Calculated properties

When (Ta, N)-codoped Pbcn HfO2 with 3.12% of the cations replaced by Ta and 1.56% of the anions by N (zero stress, one Hf31TaO63N special quasirandom structure (SQS)) is calculated with r2SCAN+rVV10, the effective coordination number around Ta is 5.4, the average length of bonds to Ta is 1.994 Å, the effective coordination number around Hf is 5.8, the average length of bonds to Hf is 2.082 Å, the effective coordination number around O is 2.9 and the average length of bonds to O is 2.080 Å.

When a graphene-supported single Fe adatom is calculated with r2SCAN+rVV10 (remark: this method missed its lab check on barriers; functionals disagree on its spin), the surface migration energy by the hopping mechanism, easiest direction is 0.077 eV.

We ran PBE0-D3(BJ)/SMD//B3LYP-D4 on the reaction of the HF2⁻ anion with Si(CH3)3–NHSiH3 (model compound for SiCN) that cleaves the Si–N linkage in water (microsolvated by 3 extra waters, 1 mol/L etchant, associative route) (remark: this method missed its lab check; ωB97M-V's Si-N barriers are far below those from measured etch rates) and found that its activation free energy at 25 °C (largest rise from the reactants or any earlier minimum) is 84.7 kJ mol⁻¹ and its base-10 logarithm of the per-bond Eyring rate in s⁻¹ at 25 °C and an etchant concentration of 1 mol L⁻¹ is -2.0.

When a F interstitial in Pb2ZrTiO6 (R3m) is calculated with r2SCAN with HSE06 band edges (remark: a lower state may be missing; the guest may have taken a host atom's site; the host's gap is unsure; the carriers probably lie mostly on the host's atoms), the transition level ε(+1/−1) measured from the VBM is 1.33 eV and the transition level ε(+1/−1) measured down from the CBM is 2.55 eV.